Computed values

[DFT-r2SCAN] InGaZnO4 in the amorphous state, O atom (bonded to 3 In; to 3 In and 1 Zn without the defect; 3.89 Å from the defect) at interstitial H (charge -1; as a hydroxyl; nearest metals Zn at 2.4 Å, Zn at 2.5 Å, Ga at 2.5 Å, Ga at 2.5 Å and In at 2.8 Å) (remark: such values missed their lab check; a learned potential made the glass; metals trap two of the electrons, and in HSE06 such forms are almost never as stable as charge +1): quadrupole coupling C_Q of ¹⁷O = 4.06 MHz, field-gradient asymmetry η = 0.43
[HSE06 on r²SCAN geometries] non-crystalline In–Ga–Zn oxide with [In]:[Ga]:[Zn] = 2:1:1, O atom (bonded to 1 In, 1 Ga and 2 Zn; 3.13 Å from the defect) at an O vacancy holding one H (charge -1; as H on metal; the missing O was bonded to 2 In and 2 Zn; nearest metals Zn at 1.5 Å, In at 2.1 Å, In at 2.2 Å, Zn at 2.4 Å and In at 3.4 Å) (remark: such values missed their lab check; a learned potential made the glass; it may ionize in a larger cell; metals trap two of the electrons, and in HSE06 such forms are almost never as stable as charge +1): quadrupole coupling C_Q of ¹⁷O = -2.03 MHz